Computed values

| Compound | Space group | Case | Functional | Remark | Result |
|---|---|---|---|---|---|
| amorphous InGaZnO4 of low density (5.24 g/cm³) | - | O atom (bonded to 1 Ga and 2 Zn; 3.54 Å from the defect) at interstitial H (charge +1; as a hydroxyl; nearest metals Ga at 2.4 Å, Ga at 2.5 Å, Zn at 2.9 Å, Zn at 3.1 Å and Ga at 3.2 Å) | DFT-r2SCAN | such values missed their lab check; a learned potential made the glass | oxygen-17 quadrupolar coupling C_Q -4.86 MHz; EFG asymmetry parameter η 0.74 |
| Co_6/SiO2(101) (α-cristobalite, 4.9 Si-CH3 nm⁻²) | - | most stable 3D or vertical isomer | r2SCAN+rVV10 | - | shortest Co-Co distance in the cluster 2.25 Å; shortest bond length to surface H 1.95 Å; Bader net charge on the supported cluster (positive = electron-deficient) 0.11 e; Σm_Hirshfeld over the cluster atoms (spin only) 13.7 μ_B; adhesion energy relative to the free cluster frozen in its supported geometry (positive = bound) 0.78 eV |
| Si/Ti-terminated C54-TiSi2(131) with one Ti atom at 2.8 Å depth replaced by I | - | off-site relaxation of I, indices for a cell with a < b < c | rev-vdW-DF2 | a host atom moved far off its site; metastable, as a structure with a displaced host atom lies over 1 eV lower | I height above the topmost atoms of the clean surface -2.03 Å; I displacement from the ideal lattice site 0.92 Å; closest iodine–silicon contact distance 2.62 Å; closest iodine–titanium contact distance 2.66 Å; AIM atomic charge q_I -0.41 e; maximum displacement of the host atoms 1.24 Å |
| gas-phase reaction Ru(chd)(CO)3 → Ru(CO)3 + chd | - | chd: 1,3-cyclohexadiene | ωB97M-V//PBE0-D3(BJ) | not checked against measurements | molar reaction enthalpy at 298 K 269.5 kJ mol⁻¹ |
| second transition state in the aqueous cleavage of the Si-C bond of Si(OH)3-CH2SiH3 (a cluster model of SiC or SiCO) by HF | - | 3 further explicit waters, etchant at 1 mol/L, dissociative path; at this point: Si-C breaks and H transfer | B3LYP-D4/C-PCM | - | Si–C distance to the leaving group 2.883 Å; magnitude of the imaginary frequency ν‡ 329 cm^-1 |
| iridium | Fm-3m | free-standing (111) nanofilm (thickness 3.11 nm), 14-atomic-layer slab, ordered H adsorption on the top side at a coverage of 7.8 × 10¹⁴ atoms/cm², conduction along [10-1] at 300 K | PBEsol + non-self-consistent spin-orbit coupling on rescaled r2SCAN geometries | not checked against measurements | width-normalised Sharvin conductance GSh/W 55.6 G₀/nm; ballistic electrical conductance divided by cross-section area 1.39 ×10¹⁵ S/m²; specific ballistic conductance (G/A) divided by its bulk value 0.716; electrical conductivity normalized to the bulk value for the same constant relaxation time 0.530; ballistic conductance ratio G/G_clean (same crystallographic direction) 0.820 |
| amorphous In-Ga-Zn-O (In:Ga:Zn = 1:3:2) | - | O atom (bonded to 2 Ga and 1 Zn; 3.51 Å from the defect) at an O vacancy holding one H (charge -1; as H on metal; the missing O was bonded to 3 Ga; nearest metals Ga at 1.6 Å, Ga at 1.8 Å, Ga at 2.1 Å, Ga at 3.4 Å and Ga at 3.6 Å) | DFT-r2SCAN | such values missed their lab check; a learned potential made the glass; metals trap two of the electrons, and in HSE06 such forms are almost never as stable as charge +1 | oxygen-17 quadrupolar coupling C_Q 4.13 MHz; EFG asymmetry parameter η 0.58 |
| product complex of the gas-phase reaction Si(CH3)3(NHSi(CH3)3) + HOSiH2OSiH2OH → Si(CH3)3(OSiH2OSiH2OH) + Si(CH3)3(NH2) | - | singlet; second reactant: a molecular model of a pair of neighbouring silanols; surface modeled: silica | PBE0-D3(BJ)//ωB97X-D3(BJ) | not checked against measurements | relative enthalpy at 298 K (vs. separated reactants) -107.4 kJ mol⁻¹ |
| Pd4SrB | Pnma | r2SCAN-relaxed structure, b < a < c | LAK | - | Sharvin conductance per unit area through the (111) plane 0.326 ×10¹⁵ S/m² |
| the gas-phase insertion NbBr5 + SiH2 → Nb(SiH2Br)Br4 | - | - | r2SCAN-D4//ωB97X-D3(BJ) | the same calculation in ωB97M-V missed its lab check on transition metals' reaction enthalpies; the bond is only partly broken in the product | ΔH of reaction at 298 K -237.0 kJ mol⁻¹ |
| SiC | P63mc | 4H polytype, in shear on (11-22) along [-1-123], other stresses relaxed | DFT-r2SCAN | - | true stress in shear at 1.4% strain 2.64 GPa; true stress in shear at 3.5% strain 6.45 GPa; true stress in shear at 7% strain 12.4 GPa; true stress in shear at 10.5% strain 17.8 GPa; true stress in shear at 14% strain 22.5 GPa; true stress in shear at 17.5% strain 26.6 GPa |
| slab model of the monoclinic HfO2 (101) surface (P21/c, free-standing, 7 cation layers) | - | bare surfaces | LDA on r2SCAN+rVV10 geometries | not checked against measurements | surface energy γ (mean of both faces) 2.01 J/m^2; E_rel (reference: bulk monoclinic P21/c) 731.9 meV per cation; size of the vacuum-level shift from one face to the other 0.00 eV |
| the gas-phase ion-pair formation e⁻ + SiEt3Cl → SiEt3⁺ + Cl⁻ + e⁻ | - | - | PBE0-D3(BJ)//ωB97X-D3(BJ) | not checked against measurements | thermodynamic threshold energy at 0 K 7.46 eV |
| isolated TiO2(100) slab of 2 cation planes built from the α-PbO2-like Pbcn phase | - | indices in the a, b, c = 4.5, 5.5, 4.9 Å setting, adsorbate-free | one-shot HSE06 on r2SCAN+rVV10 orbitals and geometries | not checked against measurements; these methods wrongly put other TiO2 phases below rutile | energy of the parent bulk crystal relative to bulk rutile (P42/mnm) -8.7 meV per cation |
| otherwise clean Ge(001)-2×1, strained by −1.5% in its plane | - | reaction Cl* + H* → HCl(g) (recombinative desorption) at the two atoms of one dimer (Ge-Cl and Ge-H), 2.48 nm² cell | rev-vdW-DF2//r2SCAN+rVV10 | r2SCAN+rVV10 missed its lab check on barriers | activation energy 1.39 eV; energy barrier of the reverse surface reaction, from adsorbed products 0.07 eV; energetic span of the reaction path, desorption included (largest rise from any state to a later one) 1.56 eV |
| α-alumina | R-3c | H interstitial, direction-averaged, defect charge +1, carrier-phonon scattering not included | HSE06 (partly with r2SCAN force constants) + T-matrix and Boltzmann transport | the same calculation in r2SCAN missed its lab check on dopants that give free carriers; the defect's scattering is probably a little low | defect concentration giving ΔκL/κL,0 = −10% at 300 K 1.4e+20 cm⁻³ |
| isolated slab with 5 metal-atom layers built from bulk antipolar Pbca ZrO2 in the (211) orientation | - | +1.5% biaxially strained bare slab, indexed to a 10.1 × 5.3 × 5.1 Å cell | r2SCAN+rVV10 | not checked against measurements; the k-mesh can miss a band edge | E_vac − E_CBM(bulk) averaged over both faces 3.03 eV |
| β-Si3N4(0001) with 6.0 OH and 6.0 NH per nm² | - | dicarbonyl(methylcyclopentadienyl)(nitrosyl)molybdenum adsorbed, 1.50 nm² cell | rev-vdW-DF2//r2SCAN+rVV10 | not checked against measurements; the slab has a lower form | molecular adsorption energy (negative if bound) -0.65 eV |
| dissociation of adsorbed CHNH2 into adsorbed CNH2 and H on Rh(111) | - | - | RPBE//rev-vdW-DF2 | - | activation energy from the adsorbed reactant 0.35 eV |
| amorphous Ta2O5 with 4.7 OH/nm² | - | bis(ethylcyclopentadienyl)ruthenium adsorbed on a full inhibitor layer of bis(dimethylamino)dimethylsilane (bound by SiMe2(NMe2)2 + H* → SiC4H12N* + C2H7N; 3.1 per nm²), less one molecule per cell,, lateral cell area: 1.27 nm² | transition-state theory on HSE06-D3(BJ)//r2SCAN+rVV10 | not checked against measurements; one patch of a glass that a learned potential made; the slab has a lower form; with estimated vibrations | Arrhenius activation energy for molecular desorption (250 °C) 0.70 eV; log10 of the molecular desorption rate constant in s⁻¹ at 150 °C 9.9; log10 of the molecular desorption rate constant in s⁻¹ at 250 °C 11.5; log10 of the molecular desorption rate constant in s⁻¹ at 350 °C 12.6 |
| the aqueous equilibrium [Co(C3H4N2)(H2O)5]²⁺ + C3H4N2 ⇌ [Co(C3H4N2)2(H2O)4]²⁺ + H2O | - | ligand, in any protonation state: pyrazole | LC-ωPBE-D3(BJ)/SMD//B3LYP-D4 with no outer waters | the same calculation in ωB97M-V/SMD missed its lab check; the method's mean absolute error on like measurements is 8.8 log units | log K for binding at 25 °C 2.5 |
| Si(100)-(2×1), with one Cl on each dimer atom | - | etch step (*Si)2(*SiCl)Si• + ClF3(g) → (*Si)2(*SiCl)SiF + ClF2(g) (the dangling bond taking F from ClF3), 1.18 nm² cell | HSE06-D3(BJ)//r2SCAN+rVV10 with a ωB97M-V cluster correction | r2SCAN+rVV10 missed its lab check on barriers; a structure isn't fully relaxed; no saddle was found; other bonds change too; semilocal DFT tends to lower or remove radicals' barriers | overall reaction barrier, taken as the greatest climb from any state to a later one on the energy profile including desorption 2.87 eV |
| exchange reaction IrF6(g) + SiH2Cl2(g) → IrClF5(g) + SiH2ClF(g) | - | - | PBE0-D3(BJ) on a saddle from the learned potential OrbMol-v2 | not checked against measurements; DFT didn't confirm this saddle; strong spin-orbit coupling is left out | transition-state electronic energy relative to the separated reactants (quartet path, step 1 of 2) 116.0 kJ/mol |
| 6-atom Cu cluster on TiN(111), with a full layer of O in the places of the next N, and H on one O in three | - | lowest-energy structure found, unreacted with the surface | r2SCAN+rVV10 | this method missed its lab check; rests on an intact structure that is metastable against reacting with the surface; an idealized termination | energy per metal atom referenced to the bulk phase of the metal 1.49 eV; mean adsorption energy per atom relative to free atoms (positive = exothermic) 2.65 eV; energy to split into supported clusters of 4 and 2 atoms 2.51 eV; energy to split into supported clusters of 3 and 3 atoms 1.99 eV |
| cubic scandium oxide | - | B-on-Sc substitution, at the 24d position, 6 × O at ⟨d⟩ = 2.12 Å | DD-RSH-CAM | a charge may not be stable | E_ZPL (electron capture, initial charge +1) 5.16 eV; E_rel (e⁻ capture at q = +1) 1.35 eV; mean phonon energy ħω for electron capture at q = +1 62 meV; Huang–Rhys factor (lower bound) for electron capture in the +1 charge state 21.9; classical nonradiative multiphonon (NMP) barrier for electron capture in charge state +1 2.68 eV; vertical emission energy for radiative electron capture by the +1 state 3.81 eV |
| surface reaction CH3O* → HCHO* + H* on the Al-terminated γ-TiAl(110) surface | - | - | rev-vdW-DF2 | this method missed its lab check | activation energy from the adsorbed reactant 1.39 eV |
| wurtzite AlN with 25% Zn and 25% Hf on the cation sublattice | - | zero stress, one Al24Zn12Hf12N48 special quasirandom structure (SQS) | DFT (LDA) | - | low-frequency dielectric constant for E ⊥ c, clamped cell 10.72; ε33^S (static) 17.74 |
| Pt in place of one Ni atom 1.4 Å below the Al-terminated NiAl(100) surface | - | - | rev-vdW-DF2 | - | Pt height above the topmost atoms of the clean surface -0.90 Å; Pt displacement from the ideal lattice site 0.46 Å; closest platinum–aluminum contact distance 2.49 Å; closest platinum–nickel contact distance 2.90 Å; AIM atomic charge q_Pt -2.71 e; maximum displacement of the host atoms 0.27 Å |
| isolated system of one neutral rubidium atom and one neutral iodine atom | - | energies in the center-of-mass system, collision at zero impact parameter, lowest state found | scalar-relativistic r2SCAN | not checked against measurements | minimum interatomic separation R_min in a collision at 1 eV 2.261 Å; minimum interatomic separation R_min in a collision at 3 eV 2.154 Å; minimum interatomic separation R_min in a collision at 10 eV 1.925 Å; minimum interatomic separation R_min in a collision at 30 eV 1.615 Å; minimum interatomic separation R_min in a collision at 100 eV 1.259 Å; minimum interatomic separation R_min in a collision at 300 eV 0.959 Å |
| β-ZrF4(100) surface | - | reaction Zr(C2H5)2* + F* + Zn(C2H5)2(g) → Zr(C2H5)3* + ZnF(C2H5)(g) at a top Zr atom (originally bonded to 6 F), lateral cell area of 1.54 nm² | rev-vdW-DF2//r2SCAN+rVV10 | not checked against measurements | reaction energy of the ligand uptake step 2.05 eV |
| reaction Ru(EtCp)(dmpd)* + O* → Ru(cyclo[C(CHCH3)CHCHCHCH])(dmpd)* + OH* on Ru(0001) | - | dmpd: 2,4-dimethylpentadienyl | RPBE//rev-vdW-DF2 | an adsorbed state has a lower form, perhaps behind a barrier; no saddle, and the path may rise further | E_max(proposed path) − ΣE(separately adsorbed reactants) 1.40 eV |
| one Al atom on a substrate-free 1T-ZrS2 single layer with an isolated S vacancy in the upper atomic plane of S | - | - | RPBE on r2SCAN+rVV10 geometries | the same calculation in r2SCAN+rVV10 missed its lab check | binding strength at the deepest site, measured from the isolated atom (positive if bound) 2.23 eV; ETS (through-sheet penetration, free atom = 0) -0.41 eV; energy relative to an adatom on the pristine sheet at its deepest site -0.14 eV; relative energy of the pass-through transition state (zero: adatom on pristine sheet) 1.68 eV |